Task: estimate the r2SCANh result for tetragonal CuInMn2S4 (space group I-42m) (constrained to the CuMn2InSe4 lattice).
Answer: magnetic moment per atom 0.00 μB/atom

Task: estimate the DFT-r2SCAN result for TiP-type HfAs (space group P63/mmc).
Answer: density of electronic states g(E) within roughly 0.2 eV on either side of the Fermi level 0.282 states/eV per atom

Task: estimate the DFT-r2SCAN result for rhombohedral ordered Hg0.6Zn0.4S (space group R3m).
Answer: me* 0.07 mₑ

Task: estimate the DFT-r2SCAN result for monoclinic ordered Ge1.25Si1.75C (space group Pm) (under uniaxial strain of +2% in the [001] direction, other dimensions fixed).
Answer: density of electronic states g(E) within roughly 0.4 eV on either side of the Fermi level 0.069 states/eV per atom, energy relative to the unstrained structure 4.354 meV atom⁻¹ and uniaxial stress (tension positive) 4.453 GPa

Q: What does DFT-r2SCAN give for scheelite LuO4V?
A: The me* is 2.25 mₑ.

Q: What does DFT-HSE06 give for monoclinic Ca3Ge5P6Sn (space group Cm)?
A: The calculated band-gap energy is 0.00 eV.

Q: What does DFT-PBEsol give for RbBrF2 (space group R-3m)?
A: The directionally averaged hole effective mass (harmonic mean) is 2.712 mₑ, the elastic stiffness c11 is 21.01 GPa, the elastic stiffness c12 is 11.85 GPa, the elastic stiffness c13 is 13.08 GPa and the elastic stiffness c33 is 22.90 GPa.

Task: estimate the PBEsol+DMFT result for orthorhombic NbRh (space group Pmma).
Answer: maximum long-time d-shell magnetic moment in the paramagnetic phase 0.166 μ_B, largest instantaneous d-shell magnetic moment 1.739 μ_B and quasiparticle mass renormalisation 1.144

Q: What does N12 give for rhombohedral InSb3Te6 (space group R-3m) (ordering with R-3m symmetry, 0% of pairs unlike) (remark: doubtful: it includes the strain energy of another functional's geometry)?
A: The formation energy from the elements is -0.13 eV atom⁻¹.

Q: What does PET-OMAD-S (machine-learned potential) give for rhombohedral Hg4Mg3STe6 (space group R3m)?
A: The formation energy from the elements is -0.46 eV atom⁻¹.

Q: What does DFT-PBEsol give for monoclinic CrP4V3 (space group Pm)?
A: The average volume per atom is 12.6 Å^3/atom.

Q: What does DFT-HSE06 give for tetragonal Al2MnTa (space group P4/mmm) (remark: doubtful: it relaxed to a cell whose proportions differ from the given one's by over 8%)?
A: The B0 is 109 GPa.

Task: estimate the DFT (LDA) result for cubic O6Pb2SbY (space group Fm-3m).
Answer: me* 0.30 mₑ

Task: estimate the mBEEF result for monoclinic Br4PbTl2 (space group C2/m).
Answer: average volume per atom 38.4 Å^3/atom

Task: estimate the DFT-r2SCAN result for paraelectric Bi2O9PbTa2 (constrained to the BaBi2Ta2O9 lattice).
Answer: strong-absorption onset (α = 10 μm⁻¹) 3.909 eV, optical reflectivity at a wavelength of 589 nm 19.49 %, refractive index at 589 nm 2.581, k (589 nm) 0.000, refractive index at 193 nm 2.381 and k (193 nm) 1.869

Task: estimate the DFT-HSE06 result for trigonal Br6SbSnTl (space group P312) (constrained to the TlGeSbBr6 lattice).
Answer: calculated minimum direct energy gap 2.538 eV

Task: estimate the rVV10 result for triclinic C6H14N4O4Te2 (space group P-1) (0.5 GPa).
Answer: lowest Γ-point phonon frequency excluding acoustic modes (imaginary reported as negative) 44.11 cm-1

Task: estimate the DFT-PBEsol result for tetragonal Al2Te3 (space group I41md).
Answer: elastic stiffness c13 6.15 GPa, elastic stiffness c33 27.79 GPa, elastic stiffness c44 13.13 GPa, Poisson's ratio (Voigt–Reuss–Hill average) 0.263, longitudinal wave velocity of the polycrystalline aggregate 2.780 km/s and transverse elastic wave velocity in the polycrystal 1.577 km/s

Task: estimate the DFT-r2SCAN result for Hf4Cr2IrRh (space group P4/mmm).
Answer: magnetic moment per atom 0.26 μB/atom

Task: estimate the DFT-r2SCAN result for monoclinic ordered RuNi3Si1.5Ge0.5 (space group Pm) (ε_biax = -1% in the (100) plane).
Answer: longest center-to-vertex distance in the Si coordination polyhedron 2.550 angstrom and relative change in the (100) interplanar spacing 1.279 %

Q: What does MS1 give for trigonal ordered Cs0.5K0.5Te0.5Se0.5 (space group P3m1) (constrained to the CsRbTeSe lattice)?
A: The directionally averaged hole effective mass (harmonic mean) is 2.020 mₑ.

Task: estimate the PET-OMat-S (machine-learned potential) result for rhombohedral CCuMn2 (space group R-3m).
Answer: lowest Γ-point phonon frequency excluding acoustic modes (imaginary reported as negative) 105.5 cm-1

Q: What does DFT-HSE06 give for tetragonal MoS4Sn (space group I41md) (remark: doubtful: it includes the strain energy of another functional's geometry)?
A: The formation energy from the elements is -0.31 eV atom⁻¹.

Task: estimate the PET-OMAD-S (machine-learned potential) result for hexagonal Cu2La2PbSn (space group P-6m2).
Answer: lowest Γ-point phonon frequency excluding acoustic modes (imaginary reported as negative) -69.17 cm-1